{"formula": "non-crystalline In–Ga–Zn oxide with [In]:[Ga]:[Zn] = 5:1:3", "case": "Zn atom (bonded to 5 O; to 4 O without the defect; 2.87 Å from the defect) at an O vacancy holding one H (charge -1; as H on metal; the missing O was bonded to 1 Ga and 2 Zn; nearest metals In at 1.6 Å, In at 1.8 Å, Zn at 1.9 Å, Zn at 3.5 Å and In at 3.6 Å)", "xc": "LAK on r2SCAN geometries", "remark": "such values missed their lab check; a learned potential made the glass; it may ionize in a larger cell; metals trap two of the electrons, and in HSE06 such forms are almost never as stable as charge +1", "⁶⁷Zn quadrupolar coupling constant C_Q [MHz]": 17.8}
{"formula": "non-crystalline In–Ga–Zn oxide with [In]:[Ga]:[Zn] = 3:1:2", "case": "random atom, no defects", "xc": "HSE06 ΔSCF on r2SCAN geometries", "remark": "not checked against measurements; a learned potential made the glass", "O 1s core-level binding energy shift relative to the O average in the defect-free film, averaged over the 5 sites bonded to 2 In and 1 Zn [eV]": -0.37, "O 1s core-level binding energy shift relative to the O average in the defect-free film, averaged over the 4 sites bonded to 2 In and 2 Zn [eV]": -0.11, "O 1s core-level shift (CLS) averaged over the 5 sites with 3 In as bonded neighbours and referenced to the mean O binding energy in the defect-free film [eV]": -0.40, "O 1s core-level binding energy shift relative to the O average in the defect-free film, averaged over the 3 sites bonded to 3 In and 1 Ga [eV]": -0.37, "O 1s core-level binding energy shift relative to the O average in the defect-free film, averaged over the 11 sites bonded to 3 In and 1 Zn [eV]": -0.02, "average O 1s binding energy shift of the 7 O atoms coordinated by 1 In, 1 Ga and 1 Zn, with respect to the O average in the defect-free film [eV]": 0.07}
{"formula": "baddeleyite-type hafnium oxide", "case": "Si incorporated on the Hf sublattice complexed with a N interstitial, charge -1, on the O site with 4 Hf at 2.14 to 2.25 Å, atom: N with 1 O at 1.45 Å, 1 Si at 1.76 Å and 2 Hf at 2.22 to 2.57 Å, part of the defect", "xc": "r²SCAN", "net Bader charge on N in the ground state [e]": -1.11}
{"formula": "amorphous InGaZnO4", "case": "O atom (bonded to 1 In, 2 Ga and 1 Zn; 2.64 Å from the defect) at an O vacancy holding two H (charge 0; as two H on metals; the missing O was bonded to 1 In, 1 Ga and 1 Zn; nearest metals Ga at 1.9 Å, Zn at 2.3 Å, In at 2.5 Å, Ga at 2.8 Å and Ga at 3.1 Å)", "xc": "r²SCAN", "remark": "such values missed their lab check; a learned potential made the glass; includes a lasting rearrangement of the glass", "¹⁷O quadrupole coupling constant (C_Q) [MHz]": 2.80, "η (EFG)": 0.78}
{"formula": "P at the Σ7 [-111] symmetric tilt boundary with a (321) boundary plane in bcc W", "case": "areal solute density 1/0.94 nm⁻²", "xc": "GGA-PBEsol", "remark": "only its sign in r2SCAN was checked against measurements", "Rice-Wang embrittlement energy per solute atom, signed negative for embrittlers and positive for cohesion enhancers, solute at its lowest-energy site on either fracture surface [eV]": -1.26}
{"formula": "non-crystalline In–Ga–Zn oxide with [In]:[Ga]:[Zn] = 4:1:1", "case": "11 non-hydroxyl O atoms (those within 4 Å of the defect) at interstitial H (charge -1; as a hydroxyl; nearest metals Ga at 2.5 Å, In at 2.6 Å, In at 2.7 Å, Ga at 2.8 Å and In at 3.1 Å)", "xc": "r²SCAN", "remark": "not checked against measurements; a learned potential made the glass; metals trap two of the electrons, and in HSE06 such forms are almost never as stable as charge +1; includes a lasting rearrangement of the glass; without the cell's charged background, about 0.2 eV higher per unit of positive charge", "average O 1s XPS binding-energy shift (initial-state approximation, referenced to the same atoms without the defect) [eV]": -0.03}
{"formula": "AlMe2Cl adsorbed on amorphous Si2N2O with 1.7 NH2, 3.4 OH and 3.4 NH per nm²", "case": "0.85 intact molecules per nm²", "xc": "r2SCAN+rVV10", "remark": "one small patch, and a learned potential made the glass; the surface is metastable, as it has a lower form", "net charge of the adsorbed species by Bader partitioning [e]": 0.05, "vacuum level shift upon adsorption [eV]": 0.53}
{"formula": "GaF3(01-12), fivefold site", "case": "reaction Ga* + 3 F* + 2 Al(CH3)3(g) → Ga vacancy + GaF(CH3)2(g) + 2 AlF(CH3)2(g) at a top Ga atom (originally bonded to 5 F), 2.01 nm² supercell", "xc": "RPBE//r2SCAN+rVV10", "remark": "r2SCAN+rVV10 missed its lab check on which materials etch", "overall ΔE per removed atom [eV]": -0.33}
{"formula": "neutral Lu atom interacting with a neutral Au atom in vacuum", "case": "unrestricted formalism, lowest electronic state obtained", "xc": "scalar-relativistic r2SCAN", "S² expectation value at an internuclear distance of 0.45 Å": 2.01, "S² expectation value at an internuclear distance of 0.5 Å": 0.00, "S² expectation value at an internuclear distance of 0.6 Å": 1.01, "S² expectation value at an internuclear distance of 0.7 Å": 2.01, "S² expectation value at an internuclear distance of 0.8 Å": 2.06, "S² expectation value at an internuclear distance of 0.9 Å": 2.02}
{"formula": "low quartz (silica)", "case": "Al incorporated on the Si sublattice complexed with As incorporated on the Si sublattice, charge +1, spin 1/2, about C1 symmetry, nucleus: Si with 4 O at 1.59 to 1.68 Å, 1.68 Å from the atom with the most spin", "xc": "HSE", "remark": "HSE06, which gave the structure, may spread the hole too far", "Voronoi spin population of the atom [electrons]": -0.011, "N_s↑ − N_s↓ in the atom's PAW sphere [electrons]": -0.003, "PAW-sphere p spin population of the atom [electrons]": -0.009, "atomic d spin population ρ_d (PAW sphere) [electrons]": -0.002}
{"formula": "oxygen vacancy with 2 incorporated hydrogen atoms near the interface of amorphous HfO2 on amorphous InGaZnO4", "case": "d_int = 6.3 Å (in a-InGaZnO4, from interface #1)", "xc": "HISS", "remark": "one site in one model; a nearby site is lower; a lower state of another sort isn't counted; a lower structure may be missing; the passivant doesn't stay bonded at the defect; includes a wider rearrangement of the stack; not checked against measurements", "E_bind(2 H) referenced to free atoms, positive for binding, q = +2 for both initial and final states [eV]": 6.01, "−ΔE for the capture of 2 free H atoms, E_F at the VBM of a-InGaZnO4 [eV]": 11.85, "energy released on binding 2 free H atoms, for E_F at mid-gap of amorphous InGaZnO4 [eV]": 8.30}
{"formula": "neutral S atom interacting with a neutral Ga atom in vacuum", "case": "lowest electronic state found, positive when Ga carries the partial positive charge", "xc": "scalar-relativistic r2SCAN", "dipole moment at R = 1.8 Å [D]": 2.37, "dipole moment at R = 2 Å [D]": 3.00}
{"formula": "gas-phase reaction Hf(NH2)(NMe2)3 → Hf(NH2)(NMe2)2 + NMe2", "xc": "a collision-limit estimate on ωB97M(2)//PBE0-D3(BJ)", "remark": "not checked against measurements", "upper-bound log10 k(p→∞) at 200 °C, with k in s⁻¹": -24.1, "upper-bound log10 k(p→∞) at 300 °C, with k in s⁻¹": -16.5, "upper-bound log10 k(p→∞) at 400 °C, with k in s⁻¹": -11.2}
{"formula": "gallium zinc oxide (amorphous, 1 Ga per 1 Zn)", "case": "O atom (bonded to 1 Ga and 2 Zn; to 1 Ga and 3 Zn without the defect; 2.64 Å from the defect) at interstitial H (charge -1; as a hydroxyl; nearest metals Ga at 2.4 Å, Zn at 2.4 Å, Zn at 2.7 Å, Zn at 3.1 Å and Zn at 3.2 Å)", "xc": "HSE06 on r2SCAN geometries", "remark": "such values missed their lab check; a learned potential made the glass; metals trap two of the electrons, and in HSE06 such forms are almost never as stable as charge +1; includes a lasting rearrangement of the glass", "¹⁷O quadrupole coupling constant (C_Q) [MHz]": -3.91}
{"formula": "the aqueous reaction H2O + SiH3(NHSiH3) → SiH3(NH2) + SiH3(OH)", "case": "undissociated molecules at 1 mol/L in pure water, no explicit solvent", "xc": "ωB97M-V/C-PCM//B3LYP-D4", "remark": "checked against only a few measurements", "reaction free energy at 25 °C [kJ mol⁻¹]": -34.2}
{"formula": "gas-phase oxidative addition IrCp(CO) + HI → IrHCpI(CO)", "xc": "r2SCAN-D4 on a saddle from the learned potential OrbMol-v2", "remark": "not checked against measurements; DFT didn't confirm this saddle; strong spin-orbit coupling is left out", "transition-state electronic energy relative to the separated reactants (triplet path) [kJ/mol]": 0.0}
{"formula": "clean Ru(0001)", "case": "reaction Ru(EtCp)2 → C14H17Ru* + H* (by C-H scission; Ru(EtCp)2 = bis(ethylcyclopentadienyl)ruthenium) at a full inhibitor layer of methoxytrimethylsilane (bound by SiMe3(OMe) → SiC4H11O* + ½ H2; 2.5 per nm²), less one molecule per cell,, in-plane cell area 1.57 nm², pressure of the gas 10 Pa", "xc": "transition-state theory on r2SCAN+rVV10", "remark": "not checked against measurements; a higher saddle may lie on the way; assumes that the H is carried off; with estimated vibrations", "log10 of the net rate per site in s⁻¹ at 150 °C, ignoring competing reactions": 4.0, "log10 of the net rate per site in s⁻¹ at 250 °C, ignoring competing reactions": 3.2, "log10 of the net rate per site in s⁻¹ at 350 °C, ignoring competing reactions": 2.5}
{"formula": "•Si≡Si_3 centre near the interface of Si(001)/SiO2/Al2O3", "case": "d = 0.7 Å into Si, interface 4: lower Si(001)/SiO2", "xc": "r²SCAN", "remark": "one site in one model; the same calculation in HSE06 failed its lab check", "spacing of the (q/q−1) and (q+1/q) charge transition levels, U_eff = ε(q/q−1) − ε(q+1/q), at q = 0 [eV]": 0.84}
{"formula": "indium phosphide", "case": "B incorporated on the In sublattice complexed with an In monovacancy, lowest-energy structure on the migration pathway", "xc": "HSE", "remark": "the same calculation in r2SCAN missed its lab check", "min eig(P_ij), elastic dipole tensor, q = -3, E_F − E_VBM = 0 (positive for expansion) [eV]": -25.2, "intermediate principal value of the elastic dipole tensor (positive = expansive) for charge state -3, Fermi level at the VBM [eV]": -24.1, "most positive principal value of the elastic dipole tensor for charge state -3, Fermi level pinned at the VBM (positive for an expansive defect) [eV]": -20.1}
{"formula": "polar o-ZrO2 with 3.12% of the cations replaced by Sr and 1.56% of the O sites left vacant as compensation", "case": "+2% biaxial strain relative to the polar phase's (111) plane, lowest-energy orientation for this phase, one Zr31SrO63 SQS cell", "xc": "HSE06 on r2SCAN+rVV10 geometries", "remark": "not checked against measurements", "highest occupied electronic level measured from that of the polar Pca2_1 film, with energies lined up at the anions [eV]": 0.00, "conduction band minimum relative to that of the polar Pca21 film (aligned at the anions) [eV]": 0.00}
{"formula": "hydroxylated alpha-Al2O3 (0001) surface with 15.3 bridging OH groups per square nanometre", "case": "reaction O-H* + (O)2AlEt* → (O)3Al* + C2H6 (later ligand exchange; following O-H* + AlEt3 → O-AlEt2* + C2H6 and then O-H* + O-AlEt2* → (O)2AlEt* + C2H6; the grafted Al is bonded to one Al, two O and one OH of the surface), 1.37 nm² supercell", "xc": "transition-state theory on ωB97M-V//r2SCAN+rVV10", "remark": "r2SCAN+rVV10 missed its lab check on barriers", "log10(k/s⁻¹) at 100 °C": -15.0, "log10(k/s⁻¹) at 200 °C": -9.3, "log10(k/s⁻¹) at 300 °C": -5.6, "log10(k/s⁻¹) at 400 °C": -3.0}
{"formula": "bare Mo(110)", "case": "reaction Ru(EtCp)2 → C14H17Ru* + H* (by C-H scission; Ru(EtCp)2 = bis(ethylcyclopentadienyl)ruthenium) at a full inhibitor layer of bis(dimethylamino)dimethylsilane (bound by SiMe2(NMe2)2 → SiC6H17N2* + ½ H2; 2.0 per nm²), less one molecule per cell,, 1.54 nm² cell, gas at 10 Pa", "xc": "transition-state theory on r2SCAN+rVV10", "remark": "not checked against measurements; an unconfirmed saddle; the inhibitors move aside, over an unknown barrier; with estimated vibrations", "log10 of the back-reaction rate constant in s⁻¹ at 250 °C": 11.6, "log10 of the reactive sticking probability at 250 °C": 0.0}
{"formula": "2×1-reconstructed Si(001) with all other surface sites terminated by H", "case": "reaction InCl3(g) → InCl2* + Cl* (dissociative adsorption) at the two atoms of one dimer (bare Si and bare Si), cell area 2.36 nm²", "xc": "r2SCAN+rVV10", "change in the cell's outward dipole (with the products adsorbed, from the surface before the step) [e Å]": -0.76}
{"formula": "CaCu5-type SrCu5", "xc": "r2SCAN + Boltzmann transport", "remark": "this method missed its lab check", "electron-phonon resistivity at 295 K along [100] [uOhm cm]": 13.6, "ρ_c(295 K), phonon-limited [uOhm cm]": 6.84, "phonon-limited electrical resistivity at 295 K, averaged over directions [uOhm cm]": 10.2}
{"formula": "indium gallium oxide (amorphous, 2 In per 1 Ga)", "case": "O atom (bonded to 2 In and 2 Ga at 1.82 to 2.22 Å), melt-quench model no. 2, without defects", "xc": "LAK on r2SCAN geometries", "remark": "such values missed their lab check; a learned potential made the glass", "¹⁷O quadrupole coupling constant (C_Q) [MHz]": -2.39}
{"formula": "copper dialuminide", "sg": "I4/mcm", "case": "Si incorporated on the Cu sublattice", "xc": "RPBE on r2SCAN geometries", "remark": "not checked against measurements", "heat of solution of silicon (references: bulk Si and bulk Cu) [eV]": 0.72}
{"formula": "gaseous InCl(OPh)", "case": "name: chloro(phenoxo)indium", "xc": "ωB97M-V//ωB97X-D3(BJ)", "remark": "not checked against measurements", "adiabatic ionisation potential (AIP) for forming the rearranged cation [eV]": 7.43}
{"formula": "COH* → OH* + C* on Ru/Si-terminated RuSi(110) (CsCl structure)", "xc": "harmonic transition-state theory on rev-vdW-DF2", "remark": "this method missed its lab check on barriers; the surface itself rearranges", "log10 k_fwd (s⁻¹) at 200 °C": 1.5, "log10 k_fwd (s⁻¹) at 300 °C": 3.5, "log10 k_fwd (s⁻¹) at 400 °C": 4.9}
{"formula": "gas-phase dissociative electron attachment e⁻ + InMe(OSiMe3) → InMe⁻ + OSiMe3", "xc": "B2GP-PLYP-D3(BJ)//ωB97X-D3(BJ)", "remark": "not checked against measurements", "minimum energy thermochemically required for the reaction at 0 K [eV]": 2.64}
{"formula": "unimolecular decomposition RuF3(OH)⁻ → F + RuF2(OH)⁻ in vacuum", "xc": "ωB97M-V//ωB97X-D3(BJ)", "remark": "not checked against measurements; a ground state's spin is unsure", "dissociation energy at 0 K [eV]": 5.03}
{"formula": "anatase TiO2 with 6 Zr for Ti in 8 formula units", "case": "one quasi-random cell, stress-free, space group P-1, the ideal anatase cell's axes a ≤ b, single domain at 0 K and fixed strain", "xc": "r2SCAN+rVV10 with its own Born charges and ε∞", "remark": "this method missed its lab check", "zero-frequency relative permittivity along a": 23.1, "static dielectric tensor component ε_bb": 25.3, "static dielectric constant along c": 15.9}
{"formula": "protolytic elimination of H2 from GeH4 + CH3OH to form GeH3OCH3 in the gas phase", "xc": "r2SCAN-D4//ωB97X-D3(BJ)", "remark": "the same calculation in ωB97M-V missed its lab check on activation energies", "activation enthalpy ΔH‡ at 298 K for the singlet pathway from isolated reactants [kJ mol⁻¹]": 158.0}